Simulation summary

Compound  Space group  Method  Remark  Enthalpy of formation [eV/atom]
ScZn2SbSO5  P1  r2SCAN+D3(BJ)  doubtful: it includes the strain energy of another functional's geometry  -1.94
Mg2BN2Cl  C2/c  DFT-PBEsol  -  -1.21